Calculated properties

Crystal; Symmetry; System; Theory; Remark; A_iso(⁹³Nb) [MHz]
monoclinic zirconium(IV) oxide; P2_1/c, #14; strontium-niobium pair (Sr(Zr)–Nb(Zr)), charge -2, spin 1/2, about C1 symmetry, nucleus: Nb with 7 O at 1.94 to 2.29 Å, part of the defect and with the most spin; DD-PBE0 on HSE06 geometries; "transition-metal guests' couplings missed their lab check; much of the isotropic part may be the PAW potential's error; the PAW potential put a test molecule's isotropic part far off; the orbital term is left out, and may be large"; -242